Computed values

PBE0 predicts that tetradymite-type Bi2Te2Se has a calculated VBM–CBM gap of 1.2 eV. When Bi2Te2Se (R-3m) is measured, the band gap is 0.3 eV (n-type).

HSE06 predicts that Ag1 Au1 O2 Sn1 (C2/c, no. 15) has a calculated VBM–CBM gap of 1.6 eV.

PBEsol predicts that Ag3 Al1 B8 (P6/mmm, no. 191) (with the lattice vectors of Mg3AlB8) has a calculated VBM–CBM gap of 0.0 eV.

HSE12s gives Ag2 Mn2 Ni1 O6 (R-3, no. 148) (remark: not the ground state) a calculated VBM–CBM gap of 2.6 eV.

rev-vdW-DF2 gives Sn2GeTe6 (P-3m1) a calculated VBM–CBM gap of 0.0 eV.

LDA gives Ga2 Pd1 Pt1 Sc2 (P-6m2, no. 187) (with the lattice vectors of Ti2PtPdGa2) a calculated VBM–CBM gap of 0.0 eV.

M06-2X gives Al1 Sb1 Si1 (P3m1, no. 156) a calculated VBM–CBM gap of 2.5 eV.

PBEsol gives As7 Lu2 Sb1 Sc6 (Imm2, no. 44) (+2% uniaxial deformation along [010]) a calculated VBM–CBM gap of 0.0 eV.

HSE06 gives Co1 Mn1 Ni8 Pd2 (I4mm, no. 107) a calculated VBM–CBM gap of 0.0 eV.

HSE06 predicts that RhAuCu4 (Pmmm) has a calculated VBM–CBM gap of 0.0 eV.

rev-vdW-DF2 gives HfTiSnS6 (R3) a calculated VBM–CBM gap of 0.2 eV.

PBE0 predicts that pentafluorophenylsilver (Cmcm, no. 63) (under +3.38% shear between [001] and [100]) has a calculated VBM–CBM gap of 4.9 eV.

PBEsol gives chalcopyrite copper gallium diselenide (I-42d, no. 122) (under +2.4% shear between [110] and [001]) (remark: doubtful: the gap is so narrow that the bands may be crossed or inverted) a calculated VBM–CBM gap of 0.1 eV. As measured, unstrained CuGaSe2 (I-42d) has a band gap of 1.68 eV (bulk).

HSE06 predicts that Al1 In2 N2 Sb1 (P3m1, no. 156) has a calculated VBM–CBM gap of 0.0 eV.

r²SCAN gives Cd2 Mg2 S3 Se1 (R-3m, no. 166) a calculated VBM–CBM gap of 0.9 eV.

rMS-RPBEl gives carbon tetraiodide (Cmc2_1, no. 36) a calculated VBM–CBM gap of 1.9 eV.